Calculated properties

crystal, case, functional, remark, result
gaseous SiF2(OtBu)⁺, cation of: (tert-butoxo)difluorosilicon, ωB97M-V//ωB97X-D3(BJ), -, multiplicity of the most stable spin state 1
amorphous Si₃N₄ surface with 4.3 NH₂ nm⁻² and 4.3 NH nm⁻², "Mo(CO)6 adsorbed on a full inhibitor layer of 2,2,6,6-tetramethyl-3,5-heptanedione (enol) (bound by Hthd + NH2* → C11H19O2* + NH3; 1.7 per nm²), less one molecule per cell,, 1.16 nm² cell", rev-vdW-DF2//r²SCAN+rVV10, not checked against measurements; one patch of a glass that a learned potential made; the reference layer relaxed to a lower form; the slab has a lower form, "adsorption energy of the intact molecule, negative when bound -0.51 eV"
"F atom transfer from adsorbed Al(CH₃)₂F to the Al-terminated RuAl(100) surface, leaving Al(CH₃)₂*", -, harmonic transition-state theory on r²SCAN+rVV10//rev-vdW-DF2, the same calculation in rev-vdW-DF2 missed its lab check on barriers, "log10 of the forward rate constant in s⁻¹ at 200 °C 0.7; log10 of the forward rate constant in s⁻¹ at 300 °C 2.9; log10 of the forward rate constant in s⁻¹ at 400 °C 4.5; log₁₀(k_−1/s⁻¹), reverse step, per site with θ = 1 for each reacting adsorbate, T = 300 °C 10.5; log10 of the reactive uptake coefficient per gas-surface collision at T = 300 °C 0.0"
solid Ru(C5H4Br)(C5H5) (C5H4Br has SMILES Brc1ccc[cH-]1), "molecular crystal, space group P21/m, 2 formula units per primitive cell", r²SCAN-D4//rev-vdW-DF2, the same calculation in rev-vdW-DF2 missed its lab check on differences between like compounds, static sublimation energy without vibrational contributions 87.9 kJ/mol; enthalpy of sublimation at 298 K 82.6 kJ/mol; dispersion component (D4) of the static energy of sublimation 54.5 kJ/mol
"Gd,Ga-codoped polar orthorhombic (Pca2_1) ZrO₂ with Gd on 6.25% and Ga on 6.25% of the cation sites and compensating vacancies on 3.12% of the O sites", "stress-free, one quasi-random Zr28Gd2Ga2O62 cell", DFT (r2SCAN), not checked against measurements, mean optical dielectric constant 4.86
α-quartz SiO2(0001) with 9.7 geminal silanols per nm², "band of the O-H stretch of hydrogen-bonded OH bonded to Si (the lower in wavenumber of 2 such; 7 modes per cell), 1.4 nm² cell", r²SCAN+rVV10, -, average length of the stretching bonds 0.979 Å; Cartesian force constant of the bonded pair projected onto the bond axis 41.3 eV/Å²; length of the H···O hydrogen bond 1.80 Å
single gas-phase pair of neutral Ga and Ag atoms, "lowest electronic state found, spin-unrestricted", scalar-relativistic r²SCAN, -, spin-squared expectation value ⟨S²⟩ at 1.3 Å 2.01; spin-squared expectation value ⟨S²⟩ at 1.4 Å 0.00; spin-squared expectation value ⟨S²⟩ at 1.5 Å 0.00; spin-squared expectation value ⟨S²⟩ at 1.6 Å 0.00; spin-squared expectation value ⟨S²⟩ at 1.8 Å 0.00; spin-squared expectation value ⟨S²⟩ at 2 Å 0.00
Ti-doped wurtzite Al₀.₆₇Sc₀.₃₃N with Ti on 12.5% of cation sites and charge-compensating vacancies on 4.17% of cation sites, "stress-free, one quasi-random Al24Sc16Ti6N48 cell", r²SCAN+rVV10, -, mean net Bader charge of Al 2.50 e; mean net Bader charge of Sc 1.89 e; mean net Bader charge of Ti 2.04 e; mean net Bader charge of N -2.13 e
the gas-phase dissociative ionization e⁻ + TaMe4 → TaMe3 + CH3⁺ + 2 e⁻, -, ωB97M-V//ωB97X-D3(BJ), not checked against measurements; a structure keeps a stray imaginary mode; a ground state's spin is unsure; spin-contaminated, minimum energy thermochemically required for the reaction at 0 K 12.80 eV
N on O's site in amorphous In-Ga-Zn oxide (In:Ga:Zn = 2:1:2), "at an O site originally bonded to Ga at 1.80 Å, Zn at 1.96 Å, In at 2.10 Å", DFT (r2SCAN), "a learned potential made the glass; not checked against measurements, and a related check on crystals missed; one site in one model", "energy change on filling the oxygen vacancy from ½N₂ (charge 0 before and -1 after, Fermi level at the conduction band edge, negative if favourable) 0.87 eV; energy change on filling the oxygen vacancy from ½N₂ (charge +2 before and -1 after, Fermi level at the conduction band edge, negative if favourable) 0.94 eV"
single gas-phase pair of neutral Os and Au atoms, "lowest electronic state found, the interaction energy over the bare nuclei's repulsion", scalar-relativistic r²SCAN, not checked against measurements, screening function Φ(R = 1 Å) 0.00374; screening function Φ(R = 1.1 Å) 0.00255
amorphous 5:1:6 indium-gallium-zinc oxide, "O atom (bonded to 2 In and 2 Zn; 2.74 Å from the defect) at interstitial H (charge -1; as H on metal; nearest metals In at 1.9 Å, In at 2.0 Å, In at 2.2 Å, Zn at 2.9 Å and In at 3.5 Å)", HSE06 on r²SCAN geometries, such values missed their lab check; a learned potential made the glass; usually not the lowest form at this charge; includes a lasting rearrangement of the glass, ¹⁷O quadrupolar coupling constant C_Q 1.43 MHz
"O atom transfer from adsorbed MoOI to the Si-terminated Mo₃Si(110) surface, leaving MoI*", -, harmonic transition-state theory on rev-vdW-DF2, this method missed its lab check on barriers, "log10 of the forward rate constant in s⁻¹ at 200 °C 2.3; log10 of the forward rate constant in s⁻¹ at 300 °C 4.2; log10 of the forward rate constant in s⁻¹ at 400 °C 5.5; log₁₀(k_−1/s⁻¹), reverse step, per site with θ = 1 for each reacting adsorbate, T = 300 °C 8.2"
gaseous MgCl(OtBu), name: (tert-butoxo)chloromagnesium, binary-encounter-Bethe (BEB) theory on Hartree-Fock orbitals with an ωB97M-V threshold, not checked against measurements, total electron impact ionisation cross-section at 70 eV 18.0 Å²; total electron impact ionisation cross-section at 100 eV 17.5 Å²; total electron impact ionisation cross-section at 200 eV 13.8 Å²; total electron impact ionisation cross-section at 500 eV 8.05 Å²; total electron impact ionisation cross-section at 1000 eV 4.87 Å²
amorphous TiO2 with 4.1 OH per nm², "reaction RuCpEt(CO)2 → Ru(C5H5)Et(CO)* + CO (RuCpEt(CO)2 = dicarbonyl(cyclopentadienyl)(ethyl)ruthenium), 1.46 nm² cell", optB88-vdW//r²SCAN+rVV10, not checked against measurements; one patch of a glass that a learned potential made, reaction energy from the separated reactants to the adsorbed products 0.57 eV; reaction energy from the separated reactants to the separated products 0.90 eV; desorption energy E_des of the gas-phase product 0.33 eV
Si–O bond cleavage in Si(OH)₃-OGa(OH)₂(H₂O) (gallium silicate cluster model) by H₃PO₄ in aqueous solution, "3 further explicit waters, etchant at 1 mol/L, associative path", ωB97M-V/SMD//B3LYP-D4, "this method missed its lab check; the metal has fewer neighbors than in many solids, so may react far more easily than its film; the metal may hold too few waters; forms with a further bridge, which can be much lower, were left out", "gas-phase electronic contribution to the activation free energy at 25 °C 79.5 kJ/mol; implicit solvation term in ΔG‡ (25 °C) -6.9 kJ/mol; zero-point energy contribution to the Gibbs free energy of activation at 25 °C -11.4 kJ/mol; ΔH‡_thermal (25 °C, excl. ZPE) -4.1 kJ/mol; entropic contribution (−TΔS‡) to the Gibbs free energy of activation at 25 °C 8.9 kJ/mol"